Computed values

crystal, space group, system, theory, result, experiment
Zr5GaSb3, "P6_3/mcm, #193", -, r²SCAN, mass density 7.77 g/cc; E_hull (compound itself excluded from the hull) -58 meV/atom; cohesive energy 5.19 eV per atom; total DOS at the Fermi energy 0.38 per eV per atom, -
FeAl2Si2, C2/m, -, r²SCAN, mass density 3.96 g/cc; E_hull (compound itself excluded from the hull) 128 meV/atom; cohesive energy 4.30 eV per atom; total DOS at the Fermi energy 0.27 per eV per atom, -
Er4RhTe3, "P2/c, #13", -, r²SCAN+rVV10, mass density 8.70 g/cc; E_hull (compound itself excluded from the hull) 25 meV/atom; total DOS at the Fermi energy 0.51 per eV per atom, -
RuIrO4, "Cmmm, #65", -, r²SCAN, mass density 9.40 g/cc; E_hull (compound itself excluded from the hull) -2 meV/atom; total DOS at the Fermi energy 0.40 per eV per atom, -
ordered Cd0.8Zn0.2S, "I-4, #82", -, r²SCAN+rVV10, mass density 4.72 g/cc; E_hull (compound itself excluded from the hull) 6 meV/atom; cohesive energy 3.06 eV per atom, -
RbZnCl3, "Cmc2_1, #36", -, r²SCAN+rVV10, mass density 3.12 g/cc; E_hull (compound itself excluded from the hull) 5 meV/atom; cohesive energy 3.11 eV per atom, -
NbCoB2, "Pnma, #62", -, GGA-PBEsol, mass density 7.68 g/cc; E_hull (compound itself excluded from the hull) 13 meV/atom; total DOS at the Fermi energy 0.42 per eV per atom, -
NaSrAsS4, "Ama2, #40", -, r²SCAN+rVV10, mass density 3.04 g/cc; E_hull (compound itself excluded from the hull) -25 meV/atom; cohesive energy 3.78 eV per atom, -
nickel(II) selenide (NiSe), "R3m, #160", -, r²SCAN+rVV10, mass density 7.26 g/cc; E_hull (compound itself excluded from the hull) 11 meV/atom; cohesive energy 4.15 eV per atom; total DOS at the Fermi energy 0.42 per eV per atom, "density 7.114 g/cm³ (γ, millerite type, powder, X-ray); NiSe (phase not stated): cohesive energy 728 kJ/mol (heats of formation)"
murashkoite (iron(III) phosphide), -, -, r²SCAN, mass density 6.36 g/cc; E_hull (compound itself excluded from the hull) -74 meV/atom; cohesive energy 4.47 eV per atom; total DOS at the Fermi energy 0.10 per eV per atom, density 6.07 g/cm³ (orthorhombic)
HgBeSe2, "I-42d, #122", -, r²SCAN+rVV10, mass density 6.92 g/cc; E_hull (compound itself excluded from the hull) 31 meV/atom; cohesive energy 3.08 eV per atom, -
W2C, Pbcn, -, r²SCAN, mass density 16.89 g/cc; E_hull (compound itself excluded from the hull) 110 meV/atom; cohesive energy 7.86 eV per atom; total DOS at the Fermi energy 0.45 per eV per atom, W2C (hexagonal): cohesive energy 8.44 eV per atom (atomization energy from thermochemical data at 298 K); W2C (phase not stated): density 17.15 g/cm³ (given as specific gravity)
NdTa2O6F, "Imma, #74", -, r²SCAN, mass density 7.21 g/cc; E_hull (compound itself excluded from the hull) 63 meV/atom, -
rubidium ditungstate (Rb2W2O7), "P2_1/c, #14", -, r²SCAN, mass density 6.34 g/cc; E_hull (compound itself excluded from the hull) -19 meV/atom; cohesive energy 5.78 eV per atom, -
NiSn4, Ccce, no spin, r²SCAN+rVV10, mass density 7.91 g/cc; cohesive energy 3.80 eV per atom; total DOS at the Fermi energy 0.43 per eV per atom, -
hafnium triselenide (HfSe3), "P2_1/m, #11", -, r²SCAN, mass density 7.02 g/cc; cohesive energy 4.65 eV per atom, -
cubic Sc3In, -, -, r²SCAN, mass density 4.48 g/cc; E_hull (compound itself excluded from the hull) 17 meV/atom; cohesive energy 3.98 eV per atom; total DOS at the Fermi energy 0.60 per eV per atom, "Sc3In (hexagonal, P63/mmc): density 4.38 g/cm³"
Sr2LaIrO6, "R-3, #148", -, r²SCAN, mass density 6.75 g/cc; E_hull (compound itself excluded from the hull) 40 meV/atom; cohesive energy 5.67 eV per atom; total DOS at the Fermi energy 0.17 per eV per atom, -
Ba2Ca2P2O, "I4/mmm, #139", -, r²SCAN+rVV10, mass density 4.04 g/cc; E_hull (compound itself excluded from the hull) -67 meV/atom; cohesive energy 4.63 eV per atom, -
Sc2ReOs3, "P6_3/mmc, #194", -, r²SCAN, mass density 14.06 g/cc; E_hull (compound itself excluded from the hull) -6 meV/atom; cohesive energy 7.08 eV per atom; total DOS at the Fermi energy 0.95 per eV per atom, -
distorted antiperovskite Ca3AsN, -, -, r²SCAN, mass density 3.26 g/cc; E_hull (compound itself excluded from the hull) -132 meV/atom; cohesive energy 4.08 eV per atom, -
Ca2PdGa3, "Imm2, #44", spin-restricted, r²SCAN, mass density 5.06 g/cc; cohesive energy 3.44 eV per atom; total DOS at the Fermi energy 0.452 per eV per atom, -
Th4CS3, "Cmmm, #65", -, r²SCAN, mass density 9.53 g/cc; E_hull (compound itself excluded from the hull) 21 meV/atom; cohesive energy 6.72 eV per atom; total DOS at the Fermi energy 0.60 per eV per atom, -
TiCuSiAs, "P4/nmm, #129", -, optB86b-vdW, mass density 6.13 g/cc; E_hull (compound itself excluded from the hull) 18 meV/atom; total DOS at the Fermi energy 0.27 per eV per atom, -